Compound	Case	Functional	Remark	Result
amorphous In-Ga-O with In:Ga = 2:1	O atom (neighbours In at 2.16 Å (which has 5 O), In at 2.18 Å (4 O), In at 2.27 Å (5 O), In at 2.30 Å (6 O); 2.48 Å from the defect) at an O vacancy holding one H (charge +1; as H on metal; the missing O was bonded to 2 In and 1 Ga; nearest metals In at 1.9 Å, Ga at 2.0 Å, In at 2.5 Å, In at 3.4 Å and In at 3.4 Å)	DFT-r2SCAN	not checked against measurements; a learned potential made the glass; without the cell's charged background, about 0.2 eV higher per unit of positive charge; with the core hole its sign may differ	initial-state O 1s binding-energy shift (relative to its element's mean in the defect-free film) 0.47 eV; initial-state O 1s binding-energy shift (relative to the same atom without the defect) 0.52 eV
amorphous In-Ga oxide (In:Ga = 1:1)	O atom (neighbours Ga at 1.82 Å (which has 4 O), Ga at 2.01 Å (5 O), In at 2.16 Å (6 O), In at 2.20 Å (7 O)), defect-free, quenched sample 8, 1 eV broadening, energy scale calibrated to ZnO's measured peak	r2SCAN with half a core hole	not checked against measurements; a learned potential made the glass	peak cross-section of the O K-edge absorption (1st of 3 peaks) 1.39 Mb; peak cross-section of the O K-edge absorption (2nd of 3 peaks) 0.89 Mb; peak cross-section of the O K-edge absorption (3rd of 3 peaks) 0.57 Mb
interstitial H near the interface of HfSiO4 on Si(001)	0.6 Å into the Si from interface 1, the upper (001) face of Si against HfSiO4, bonded to 1 O at charge +1, bonded to 2 Hf at charge -1	DFT-HSE06	one site in one model; a metastable level; its depth differs with its charge; this method missed its lab check	transition level above valence band of Si (0/-1) 0.35 eV; transition level below conduction band of Si (0/-1) 0.77 eV; transition level above valence band of amorphous HfSiO4 (0/-1) 3.12 eV; transition level below conduction band of amorphous HfSiO4 (0/-1) 2.78 eV
diamond(100)-(2×1) surface whose dimer atoms each carry one H	etch step (*C)2(*CH)CH + O(g) → (*C)2(*CH)C• + OH(g) (O• taking H), 1.01 nm² cell	HSE06-D3(BJ)//r2SCAN+rVV10	this method missed its lab check on barriers; a spin crossing wasn't calculated; no saddle was found; other bonds change too; semilocal DFT tends to lower or remove radicals' barriers	overall barrier (largest rise from any state to a later one, desorption included) 1.01 eV
amorphous InGaZnO_x (In/Ga/Zn molar ratio 3/1/1)	O atom (bonded to 3 In; 3.71 Å from the defect) at an O vacancy with one H 2.2 Å away (charge -1; as H on metal; the missing O was bonded to 4 In; the metals nearest to the vacant site are In at 1.8 Å, In at 2.0 Å, In at 2.4 Å, In at 2.6 Å and In at 3.7 Å)	DFT-r2SCAN	not checked against measurements; a learned potential made the glass; it may ionize in a larger cell; metals trap two of the electrons, and in HSE06 such forms are almost never as stable as charge +1; without the cell's charged background, about 0.2 eV higher per unit of positive charge; with the core hole its sign may differ	initial-state O 1s binding-energy shift (relative to its element's mean in the defect-free film) -0.09 eV; initial-state O 1s binding-energy shift (relative to the same atom without the defect) -0.03 eV
amorphous In-Ga-O with In:Ga = 1:2	O atom (bonded to 1 In and 2 Ga; 2.50 Å from the defect) at an O vacancy (charge +2; the missing O was bonded to 3 Ga; nearest metals Ga at 1.8 Å, Ga at 2.1 Å, Ga at 2.8 Å, In at 3.1 Å and Ga at 3.5 Å)	DFT-r2SCAN	such values missed their lab check; a learned potential made the glass	quadrupole coupling C_Q of ¹⁷O 3.69 MHz; field-gradient asymmetry η 0.24
ligand exchange between Ti(CH3)Cl3 and SiH3N(CH3)2 to give Ti(N(CH3)2)(CH3)Cl2 and SiH3Cl in the gas phase	-	ωB97X-D3(BJ)	-	Ti-N distance (new bond in the first product) 1.83 Å; Ti-N Mayer bond order (new bond in the first product) 1.17; Hirshfeld charge on the Ti in the first product 0.47 e; Si-Cl distance (new bond in the second product) 2.05 Å; Si-Cl Mayer bond order (new bond in the second product) 1.13; Hirshfeld charge on the Si in the second product 0.34 e
3C-SiC crystal (F-43m) with 1.5×10²¹ vanadium atoms per cubic centimeter incorporated on 3.12% of its carbon sites	periodic array of neutral dopants, at the undoped r2SCAN lattice, site symmetry 3m, no spin-orbit coupling	HSE06 on r2SCAN geometries	not checked against measurements; the valence band edge is ill-defined	calculated mean energy of the lowest majority-spin impurity band in the gap (above the valence band edge) 0.35 eV; calculated bottom of the lowest majority-spin impurity band in the gap (above the valence band edge) 0.18 eV; calculated top of the lowest majority-spin impurity band in the gap (above the valence band edge) 0.50 eV; filling of the lowest majority-spin impurity band in the gap 100 %; share on V of the lowest majority-spin impurity band in the gap 46 %; share on V's neighbors of the lowest majority-spin impurity band in the gap 18 %